crystal & case & theory & remark & ΔE$_{f}$ (reference: Ti(s)) [eV] & change in E$_{ads}$ with respect to the pristine surface (positive = less strongly bound) [eV] \\
\hline
atomic Ti adsorbed on Al-terminated γ-TiAl(110) precovered with 15.3 Al per nm² & surface cell area 1.37 nm² & RPBE//rev-vdW-DF2 & the same calculation in rev-vdW-DF2 missed its lab check on clean surfaces & 0.55 & 0.09 \\